First-principles data

Formula, Space group, System, Theory, Remark, Result
NbSi2O6, P-31m, lattice parameters set to NbGe2O6 values, mBEEF, -, electronic density of states near the Fermi level (within about 0.2 eV) 0.702 states/eV per atom
Mn2CuC, R-3m, lattice parameters set to Mn2ZnC values, AM05, -, electronic density of states near the Fermi level (within about 0.2 eV) 0.584 states/eV per atom; average v_F 2.774 10⁵ m/s; electron spin polarization in an energy window around E_F -13.24 %; max. atomic spin moment m_s 2.494 μB
UNiSb, P6_3/mmc, -, r²SCAN, -, magnetization M 0.99 μ_B/atom
Mn4Co8Pb3Si, R-3m, -, PET-OMat-S (machine-learned potential), -, VRH shear modulus G 68.94 GPa; Hill Young's modulus E_H 180.4 GPa; C11 270.0 GPa; C12 106.9 GPa; C13 102.9 GPa; C33 246.0 GPa
La2RhCuGe4, Amm2, -, SevenNet-0 (machine-learned potential), -, VRH shear modulus G 20.21 GPa; Hill Young's modulus E_H 56.38 GPa; VRH Poisson's ratio 0.395; isotropic aggregate V_P 3.973 km s⁻¹; v_t (polycrystal) 1.654 km s⁻¹; θ_D^el 203.1 K
SrLaGaO4 (strontium lanthanum gallate), I4mm, lattice parameters set to SrLaAlO4 values, HSE06, -, electron effective mass m* 0.56 m0
TiMnIrSn, F-43m, -, RPA@r2SCAN, -, heat of formation -0.48 eV/atom
WNi5PtCu5, Cm, at a pressure of 2.5 GPa, EAM (force field), doubtful: it relaxed to a cell whose proportions differ from the given one's by over 8%, average volume per atom 11.5 Å³/atom